Calculated properties

Calculations on the gas-phase oxidative addition W(CO)5 + H2S → WH(SH)(CO)5 with PBE0-D3(BJ)//ωB97X-D3(BJ) (remark: the same calculation in ωB97M-V missed its lab check on activation energies) yield a Δ‡H at 298 K (singlet PES, referenced to separated reactants) of -26.6 kJ/mol.
With RPBE at r²SCAN's lattice, we obtain for the B–vacancy complex (B$_{Mg}$–V$_{O}$) in magnesium oxide (charge +2, Cs symmetry, local vibrational mode: the 3rd highest of 4, mostly of atoms other than the defect's B) (remark: its lab check passed, but had no case like this) a harmonic wavenumber ν̃ of 834 1/cm.